{"compound": "Al2AsSb", "space_group": "R3m", "method": "DFT-PBEsol", "computed minimum direct band gap [eV]": 0.412}
{"compound": "ordered Sn0.5Ge0.5O", "space_group": "P4mm", "method": "PBE0@PBE", "computed bandgap energy [eV]": 2.0}
{"compound": "ordered FeSe0.5S0.5", "space_group": "P-6m2", "system": "on the lattice of Ti2SeS", "method": "DFT-PBEsol", "computed bandgap energy [eV]": 0.0}
{"compound": "CrNbMoN3", "space_group": "Imm2", "method": "SevenNet-0 (machine-learned potential)", "remark": "without LO-TO splitting", "highest Γ-point phonon frequency [1/cm]": 549}
{"compound": "Ce2TeS", "space_group": "P4/mmm", "system": "+1% biaxial strain in the (100) plane", "method": "DFT-PBEsol", "unit-cell parameter c [Å]": 6.025, "ρ [g/cm3]": 6.815, "mean nearest-neighbor separation [Å]": 2.983, "minimum first-shell distance around S [Å]": 2.983, "distance from S to its farthest first-shell neighbor [Å]": 3.013, "strain perpendicular to the (100) plane [%]": -0.736}
{"compound": "NbMoSe4", "system": "sheet, +1.5% biaxial strain in its plane", "method": "revPBE", "E_vac − E_F [eV]": 5.4}
{"compound": "ordered In0.25Ga0.75Se0.75S0.25", "space_group": "P3m1", "system": "+2% biaxial strain in the (0001) plane, other dimensions held", "method": "r2SCAN+rVV10", "effective mass of electrons [mₑ]": 0.15}
{"compound": "WTa2C3", "space_group": "P-3m1", "method": "DFT-PBEsol", "density of states within about 0.2 eV of the Fermi energy [states/eV per atom]": 0.368}
{"compound": "ordered Ga0.5In0.5As0.5Sb0.5", "space_group": "Pmm2", "system": "+6.75% shear strain between [100] and [010]", "method": "r2SCANh", "computed bandgap energy [eV]": 0.4}
{"compound": "CSi11", "space_group": "C2", "method": "DFT-r2SCAN", "atomic volume [Å³/atom]": 18}
{"compound": "IrFe", "space_group": "R-3m", "system": "+3% biaxial strain in the (0001) plane", "method": "DFT-PBE", "remark": "doubtful: the average over energy may be far from the value at the Fermi level itself, and can even change the other way", "density of states within about 0.4 eV of the Fermi energy [states/eV per atom]": 0.970}
{"compound": "wurtzite CdSe", "space_group": "P63mc", "system": "+1.5% biaxial strain in the (0001) plane", "method": "DFT-PBEsol", "a [Å]": 4.360, "unit-cell parameter c [Å]": 6.917, "ρ [g/cm3]": 5.582, "mean nearest-neighbor separation [Å]": 2.642, "minimum first-shell distance around Cd [Å]": 2.642, "distance from Cd to its farthest first-shell neighbor [Å]": 2.646, "expt.": "unstrained CdSe (P63mc): density = 5.74 g/cm³ (300 K); unstrained CdSe (hexagonal, P63mc): a = 4.3, c = 7.011 Å (297 K)"}